Task: estimate the HSEsol result for a sheet of MoSe2.
Answer: conduction band minimum below the vacuum level 3.88 eV

Q: What does LAK give for a two-dimensional structure of Sc5SbSe9 (remark: doubtful)?
A: The conduction band minimum below the vacuum level is 4.43 eV.

Q: What does r²SCAN give for a sheet of In4Se3S (remark: doubtful)?
A: The conduction band minimum below the vacuum level is 4.33 eV.

Task: estimate the PBEsol result for a two-dimensional structure of CrWO6 (remark: doubtful).
Answer: conduction band minimum below the vacuum level 8.02 eV

Q: What does r²SCAN give for a two-dimensional structure of ZrSn2Se6?
A: The conduction band minimum below the vacuum level is 5.55 eV.

Q: What does r²SCAN give for a two-dimensional structure of PtSn2S4Se2?
A: The conduction band minimum below the vacuum level is 4.84 eV.

Task: estimate the HSEsol result for a two-dimensional structure of Sb2SeTe2.
Answer: conduction band minimum below the vacuum level 4.30 eV

Task: estimate the r²SCAN result for a two-dimensional structure of WSeTe (biaxial strain ε_∥ = +4.8%) (remark: doubtful).
Answer: conduction band minimum below the vacuum level 4.72 eV

Task: estimate the MS2 result for a two-dimensional structure of ordered W0.5Mo0.5S2.
Answer: conduction band minimum below the vacuum level 4.23 eV

Q: What does PBEsol give for a two-dimensional structure of BiAsSe2Te?
A: The conduction band minimum below the vacuum level is 5.03 eV.

Q: What does r²SCAN give for a two-dimensional structure of ZrHfN2Br2 (+6% in-plane uniaxial strain perpendicular to the shortest lattice vector, other dimensions fixed) (remark: doubtful)?
A: The conduction band minimum below the vacuum level is 4.51 eV.

Task: estimate the PBE result for a two-dimensional structure of SnO.
Answer: conduction band minimum below the vacuum level 2.10 eV